First-principles data

| crystal | space group | functional | worst-axis resistivity scaling figure of merit ρ_0 × λ [×10⁻¹⁶ Ω m²] | spin polarization P of the electric current [%] |
|---|---|---|---|---|
| monoclinic CaFe5As3 | No. 11 | DFT-r2SCAN | 45.8 | 32 |